* PtS4Sn [P3m1, No. 156], neutral sulfur on the platinum site (S_{Pt}), pure-element reservoirs, 24-atom supercell: GGA-PBEsol (remark: doubtful: it includes the strain energy of another functional's geometry) formation enthalpy 2.49 eV
* CuInO2 [R3m, No. 160], (11-20) surface plane, d_slab = 3.4 Å: PW91 electron affinity 4.17 eV
* InN: r²SCAN unit-cell edge length a 3.551 Å, length of lattice vector c 5.729 Å; vs measured: a = 3.544 Å (wurtzite, 300 K)
* chalcopyrite CuGaS2: rev-vdW-DF2 computed band-gap energy 0.45 eV; vs measured: band gap = 2.38 eV (chalcopyrite, 298 K)
* WSiGe [Pmmn], (010) surface, 8.0 Å film: r²SCAN (remark: doubtful: it includes the strain energy of another functional's geometry) specific surface energy 2.02 J/m²
* PtS2Se2Sn [Pm, No. 6], neutral platinum on the selenium site (Pt_{Se}) (next to 2 Pt and 1 Sn), pure-element reservoirs, 24-atom supercell: LDA (remark: doubtful: it includes the strain energy of another functional's geometry) formation enthalpy 1.80 eV
* anti-ThCr2Si2-type BiLa2O2, barium replacing lanthanum (Ba_{La}), site fraction 1/10: MACE-MPA-0 (machine-learned potential) substitution energy 1.60 eV
* SnGe3Si2N8 [C2], neutral Ge vacancy (site 1 of 2), 28-atom cell: GGA-PBEsol M_tot per cell 4.002 Bohr magnetons
* Hf3Ta9In10 [C2/m]: GGA-PBE average DOS within approximately ±0.4 eV of the Fermi level 0.641 states/eV per atom, excess enthalpy over a mechanical mixture of P63/mmc Ta6In5 and P63/mmc Hf6In5 -0.796 meV/atom
* HfTe4V [P2/m, No. 10], 2D sheet, 1 monolayer: LDA (VWN) average DOS within approximately ±0.2 eV of the Fermi level 0.601 states/eV per atom, spin polarization ratio near the Fermi energy 53.15 %, maximum local spin moment 1.316 Bohr magnetons
* lautite (AsCuS): r²SCAN average DOS within approximately ±0.4 eV of the Fermi level 0.071 states/eV per atom
* Pb4Pt [Ccce, No. 68], (001) surface plane, d_slab = 13.3 Å: GGA-PBE work function φ 3.84 eV
* NiSn2Zn [P-3m1, No. 164]: LDA average DOS within approximately ±0.2 eV of the Fermi level 0.389 states/eV per atom
* scheelite-type O4SiZr, (001) surface plane, d_slab = 10.5 Å: HSE06@PBE computed band-gap energy 6.27 eV; vs measured: bulk O4SiZr (phase not stated): band gap = 6.5 eV
* IrCoAl2 [Fm-3m], (110) surface, 12.4 Å film: RPBE work function φ 4.80 eV
* Ti3Si3N8 [P-6], Sb substituting for Ti, 1 in 6: PBE0 (remark: doubtful) M_tot per cell 0.003 Bohr magnetons, maximum local spin moment 0.010 Bohr magnetons